First-principles data

We ran r2SCAN-D4/SMD//B3LYP-D4 on the aqueous cleavage of the Si-Si bond of SiH3-SiH3 (a cluster model of silicon) by F⁻ (4 further explicit waters, etchant at 1 mol/L, associative path) (remark: this method missed its lab check) and found that its G(product complex) − G(separated reactants) at 25 °C is -29.9 kJ mol⁻¹.
When the nucleophilic cleavage by F⁻ of the Si–N bond in the Si(NH₂)₃-NH₂ cluster model of Si3N4 in aqueous media (1 extra explicit H2O, etchant concentration 1 mol/L, stepwise via adduct) is calculated with DLPNO-CCSD(T)/CBS//B3LYP-D4 plus ωB97M-V/SMD solvation (remark: this method missed its lab check; with so few waters the separated reactants lie too high, so the etchant seems too reactive), the G(product complex) − G(separated reactants) at 25 °C is -24.7 kJ mol⁻¹.
We ran ωB97M-V/C-PCM//B3LYP-D4 on the aqueous cleavage of the In-O bond of In(OH)2(H2O)-OSn(OH)3 (a cluster model of an oxide of In, Ga, Zn or Sn, such as IGZO or ITO) by acid hydrolysis with H3O⁺ (3 additional explicit water molecules, 1 M etchant, hydrolysis) (remark: this method missed its lab check; includes the metal's uptake of water; the metal may hold too few waters; forms with a further bridge, which can be much lower, were left out) and found that its G(product complex) − G(separated reactants) at 25 °C is -105.3 kJ mol⁻¹.
We ran r2SCAN-D4/SMD//B3LYP-D4 on aqueous H₃PO₄ etching of the Ge-O bond in a Ge(GeH₃)₂(OH)-OGeH₃ cluster modelling native germanium oxide (associative pathway, 3 additional explicit waters, etchant concentration 1 mol/L) (remark: this method missed its lab check) and found that its G(product complex) − G(separated reactants) at 25 °C is -8.8 kJ mol⁻¹.
When the aqueous cleavage of the Si-O bond of Si-OH at a corner of the cage Si4O6, whose other corners bear H (a cluster model of SiO2) by HF (associative pathway, 3 additional explicit waters, etchant concentration 1 mol/L) is calculated with ωB97M-V/SMD//B3LYP-D4 (remark: this method missed its lab check), the G(product complex) − G(separated reactants) at 25 °C is 26.5 kJ mol⁻¹.
When Si–N bond cleavage in SiF₃-N(CH₃)SiH₃ (a cluster model of SiCN) by OH⁻ in aqueous solution (associative pathway, 3 additional explicit waters, etchant concentration 1 mol/L) is calculated with ωB97M-V/SMD//B3LYP-D4 (remark: this method missed its lab check), the G(product complex) − G(separated reactants) at 25 °C is -99.3 kJ mol⁻¹.
We ran PBE0-D3(BJ)/SMD//B3LYP-D4 on the aqueous cleavage of the Mo-O bond of MoO2(OH)-OMoO2OH (a cluster model of MoO3) by HF2⁻ (1 further explicit water, etchant at 1 mol/L, a path on which the metal first binds the new group) (remark: this method missed its lab check; includes the metal's uptake of water; the metal may hold too few waters; with so few waters the separated reactants lie too high, so the etchant seems too reactive; forms with a further bridge, which can be much lower, were left out) and found that its G(product complex) − G(separated reactants) at 25 °C is -26.6 kJ mol⁻¹.
When H₂SO₄-assisted hydrolysis of the Si–N bond in the silicon nitride cluster model Si(OH)₃-N(SiH₃)₂ in aqueous solution (with 3 extra water molecules treated explicitly, 1 mol L⁻¹ preassembled etchant, via an associative pathway) is calculated with ωB97M-V/SMD//B3LYP-D4 (remark: this method missed its lab check), the G(product complex) − G(separated reactants) at 25 °C is -14.4 kJ mol⁻¹.
When the aqueous cleavage of the Ta-O bond of TaO(OH)2-OTaO(OH)2 (a cluster model of Ta2O5) by H3PO4 (6 further explicit waters, etchant at 1 mol/L, a path on which the metal first binds the new group) is calculated with PBE0-D3(BJ)/SMD//B3LYP-D4 (remark: this method missed its lab check; includes the metal's uptake of water; the metal may hold too few waters; forms with a further bridge, which can be much lower, were left out), the G(product complex) − G(separated reactants) at 25 °C is -77.7 kJ mol⁻¹.
We ran ωB97M-V/SMD//B3LYP-D4 on OH⁻-induced Si–Si cleavage of Si(SiH₃)₂(OH)-SiH₃ in water (cluster model for Si) (associative pathway, 2 additional explicit waters, etchant concentration 1 mol/L) (remark: this method missed its lab check) and found that its G(product complex) − G(separated reactants) at 25 °C is -107.3 kJ mol⁻¹.
We ran ωB97M-V/SMD//B3LYP-D4 on the aqueous cleavage of the Si-N bond of SiCl(OH)2-NHSiH3 (a cluster model of nitride with leftover Cl) by H2F3⁻ (3 further explicit waters, etchant at 1 mol/L, associative path) (remark: this method missed its lab check) and found that its G(product complex) − G(separated reactants) at 25 °C is -36.4 kJ mol⁻¹.
When NH₂O⁻-induced Si–Si cleavage of Si(SiH₃)₂F-SiH₃ in water (cluster model for Si) (associative pathway, 3 additional explicit waters, etchant concentration 1 mol/L) is calculated with PBE0-D3(BJ)/SMD//B3LYP-D4 (remark: this method missed its lab check), the G(product complex) − G(separated reactants) at 25 °C is -95.0 kJ mol⁻¹.
When the aqueous cleavage of the Sn-O bond of Sn(OH)3-OZn(OH)(H2O)2 (a cluster model of an oxide of In, Ga, Zn or Sn, such as IGZO or ITO) by H2O2 (keeping its O-O bond) (3 further explicit waters, etchant at 1 mol/L, a path on which the metal first binds the new group) is calculated with r2SCAN-D4/SMD//B3LYP-D4 (remark: this method missed its lab check; includes the metal's uptake of water; the metal may hold too few waters; forms with a further bridge, which can be much lower, were left out), the G(product complex) − G(separated reactants) at 25 °C is -89.3 kJ mol⁻¹.